Calculations on an O atom (neighbours In at 2.17 Å (which has 5 O), In at 2.20 Å (5 O), In at 2.29 Å (5 O), In at 2.45 Å (5 O); 2.4 Å from the defect) at an O vacancy (charge +2; the missing O was bonded to 3 In; nearest metals In at 2.5 Å, In at 2.6 Å, In at 2.6 Å, In at 3.4 Å and In at 3.4 Å) in non-crystalline In-Zn oxide of metal composition In:Zn = 5:1 (1 eV broadening, energy scale calibrated to ZnO's measured peak) with LAK with a full core hole on r²SCAN geometries (remark: not checked against measurements; a learned potential made the glass) yield an O K-edge XAS peak cross-section (1st of 3 peaks) of 1.40 Mb, a maximum cross-section σ_max of O K-edge absorption peak 2 of 3 of 0.62 Mb and a peak absorption cross section σ_peak at the oxygen K edge (3rd peak out of 3) of 0.36 Mb.
With r²SCAN with a full core hole, we obtain for an O atom (neighbours Ga at 1.82 Å (which has 4 O), Ga at 1.84 Å (4 O); 3.78 Å from the defect) at an O vacancy (charge 0; the missing O was bonded to 2 In and 1 Ga; nearest metals In at 1.6 Å, Ga at 1.8 Å, In at 2.7 Å, Ga at 3.0 Å and Ga at 3.3 Å) in non-crystalline In-Ga oxide of metal composition In:Ga = 1:2 (1 eV broadening, energy scale calibrated to ZnO's measured peak) (remark: not checked against measurements; a learned potential made the glass) an O K-edge XAS peak cross-section (1st of 3 peaks) of 0.94 Mb, a maximum cross-section σ_max of O K-edge absorption peak 2 of 3 of 0.96 Mb and a peak absorption cross section σ_peak at the oxygen K edge (3rd peak out of 3) of 0.35 Mb.